| Crystal | Space group | System | Method | Remark | Classical capture barrier from the configuration-coordinate curves (hole capture at charge 0) [eV] | Marcus capture barrier (hole capture at charge 0) [eV] |
|---|---|---|---|---|---|---|
| monoclinic HfO2 | P21/c | In on Hf's site next to Nb on Hf's site, net spin 1 μB at charge +1 and 0 μB at charge 0 | HISS | the host also self-traps holes; from an extrapolated curve; such barriers missed their lab check, and real ones can be far lower | 0.04 | 0.04 |